First-principles data

* C-type yttria, complex formed by an interstitial H atom and Al on the Y site (H<sub>i</sub>–Al<sub>Y</sub>), charge 0, spin 1/2, on the Y site with 6 O at a mean 2.28 Å, about C1 symmetry, nucleus: O with 4 Y at 2.27 to 2.28 Å and 1 H at 2.59 Å, 2.59 Å from the atom with the most spin: PBEsol on HSE06 geometries (remark: this charge is never the stable one) isotropic ¹⁷O hyperfine coupling a -10.2 MHz, axial ¹⁷O hyperfine coupling b (A∥ = a + 2b) -7.27 MHz, quadrupole coupling eQVzz/h of ¹⁷O -0.88 MHz, net spin on the atom (in its Voronoi cell) 0.046 electrons
* tetragonal hafnium silicate (space group I4<sub>1</sub>/amd, no. 141), Na on the Si site (Na<sub>Si</sub>): hybrid DFT (HSE06) (remark: a further charge may be stable) highest stable charge 3 e, lowest stable charge -3 e
* GaN(0001), with three F for every four top Ga atoms, after replacing 1.0 N per nm² by 3 F each, 1.05 nm² slab cell: r2SCAN+rVV10 (remark: a rebuilt layer, which a real surface needn't reach; the polar slab has an unscreened field) mean Bader charge (added F bonded to 2 Ga) -0.76 e, mean F-Ga bond length (added F bonded to 2 Ga) 2.028 Å
* Cr at the Σ17 (530)[001] symmetric tilt grain boundary in bcc Mo, one solute atom per 0.87 nm²: DFT (PBEsol) (remark: only its sign in r2SCAN was checked against measurements) Rice-Wang change in the work of separation per solute atom (negative if embrittling) (solute left where the cleavage finds it) 0.56 eV
* monoclinic IGZO (space group P2/m, no. 10), complex formed by a Ga vacancy and antisite Zn on the Ga sublattice (V<sub>Ga</sub>–Zn<sub>Ga</sub>), cation-ordered cell, M = 1 μB at charge -1, M = 0 μB at charge -2: DFT (r2SCAN) (remark: one charge is never the lowest (negative U); the spin is unsure; the pair isn't bound at some charges; one vibration describes it poorly; from an extrapolated curve; such values missed their lab check) Huang Rhys factor (charge -1, from the geometry of charge -2) 46
* interstitial H in amorphous In-Ga-O with an In/Ga atomic ratio of 3/1, 180-atom model no. 6, E<sub>F</sub> = E<sub>CBM</sub>, chemical potential from ½H<sub>2</sub>: HISS (remark: a learned potential made the glass; the activation energy is too high, to judge by measurements) lowest formation energy plus long-range migration barrier (charge +1) 0.38 eV
* adlayer of EtCp on Al-terminated Ni2Al3(10-11), slab cell with a surface area of 1.21 nm²: rev-vdW-DF2 work function (3.3 per nm²) 3.72 eV, mean Bader charge per adsorbate (3.3 per nm²) -1.03 e, work function (4.1 per nm²) 4.18 eV, mean Bader charge per adsorbate (4.1 per nm²) -0.70 e
* gas-phase dissociative ionization e⁻ + Mo(NMe2)4 → Mo(NMe2)3 + NMe2⁺ (rearranged) + 2 e⁻: r2SCAN-D4//ωB97X-D3(BJ) (remark: not checked against measurements) thermochemical threshold energy at 0 K 8.72 eV
* otherwise unpassivated AlSb(110) surface, reaction Cl* → Cl(g) (desorption of a radical) at a surface Al atom, one Sb neighbor left uncapped, A<sub>cell</sub> = 1.61 nm²: rev-vdW-DF2//r2SCAN+rVV10 (remark: not checked against measurements) desorption energy 3.34 eV
* Rh (space group Fm-3m), randomly placed Cu atoms on Rh sites, 2.9 per 100 lattice sites, atoms at rest, averaged over directions: PBEsol + Kubo-Greenwood residual resistivity 7.4 μΩ cm, residual resistivity per defect concentration 2.6 μΩ cm per % of sites
* β-Si<sub>3</sub>N<sub>4</sub>(0001) carrying OH at 6.0 per nm² and NH at 6.0 per nm², with 4.0 OH per nm² converted to Br, 1.50 nm² slab cell: r2SCAN+rVV10 (remark: the starting surface has a lower form) shift of the vacuum level from the unmodified surface (against the potential deep in the slab) -0.17 eV
* Si<sub>0.5</sub>Ge<sub>0.5</sub>(100)-(2×1) with the dangling bond of every dimer atom saturated by one Cl, I atom (in H2ISi; bonded to Si) of reacted SiH2I2 (split into ClH2ISi (with Cl from the slab, with no bond to the surface) and I (on Ge)), 0.82 nm⁻² coverage: r2SCAN+rVV10 (remark: one random arrangement of the alloy; other products may be lower) bond length I-Si 2.44 Å, height above the adsorbate-free surface's top heavy atom 3.5 Å
* α-Ga<sub>2</sub>O<sub>3</sub> (R-3c) containing 1.3×10²¹ cm⁻³ substitutional Al on Ga sites (3.12% site fraction), periodic dopants in charge state q = 0, undoped lattice parameters from r2SCAN, w/o SOC: HSE06 on r2SCAN geometries (remark: this method missed its lab check) calculated change in the band gap on doping (between the host-like band edges) 0.027 eV
* a Si dangling bond (backed by three C) near the interface of nitrided SiO2 on the polar faces of 4H-SiC, 0.7 Å into the 4H-SiC from interface 1, the Si face, (0001), of 4H-SiC against nitrided SiO2, total charge -1, reaction: Si-H → bare Si + H in a nearby bond: HISS (remark: one path at one site in one model; the same calculation in HSE06 missed its lab check) reverse barrier 0.04 eV
* NH-terminated TiN(111) (1 ML of NH on the sites of the next N layer), N atom (in C6H18N3Ti; bonded to 2 H and Ti) of the adsorbed product of the step N-Ti(NEtMe)3* + NH3 → N-Ti(NH2)(NEtMe)2* + HNEtMe (earlier: Ti(NEtMe)4 binds at N-H and loses NEtMe as HNEtMe), 1.08 nm⁻² coverage: RPBE ΔSCF on r2SCAN+rVV10 geometries (remark: not checked against measurements; an idealized termination; the product may have lower forms; the hole is probably overscreened in this small cell) core-level N 1s binding-energy shift (relative to N bonded to 3 H in gaseous NH3, after adding the adsorbate-free surface's work function) -5.56 eV
* the reaction Al(CH3CH(CH2)CH3)2* + Ti(CH3)Cl3* → Al(CH3CH(CH2)CH3)2Cl* + Ti(CH3)Cl2* on Al-terminated Al3Ti(110): harmonic transition-state theory on rev-vdW-DF2 (remark: this method missed its lab check on barriers; only an estimate, as no saddle converged) log10 of the forward rate constant in s⁻¹ (200 °C, per site at unit coverages) 7.6, log10 of the forward rate constant in s⁻¹ (300 °C, per site at unit coverages) 8.5, log10 of the forward rate constant in s⁻¹ (400 °C, per site at unit coverages) 9.1, log10 of the backward rate constant in s⁻¹ (300 °C, per site at unit coverages) 11.1